First-principles data

Within DFT-r2SCAN, AgAuP3 (silver gold phosphide) in C2/m, no. 12 is found to have a conduction-band density-of-states effective mass of 0.43 m0, a 300 K effective density of conduction-band states NC of 7e+18 cm⁻³, an energy separation to the next conduction band of 0.67 eV, a mh of 0.39 m0, a hole DOS effective mass of 0.45 m0 and an effective valence band density of states (300 K) of 7.6e+18 cm⁻³. the Co-Ga-Al compound Co3Ga2Al in P4/mmm, no. 123 was studied in DFT-r2SCAN, where its product of resistivity and electron mean free path along the least favourable axis equals 35.7 ×10⁻¹⁶ Ω m².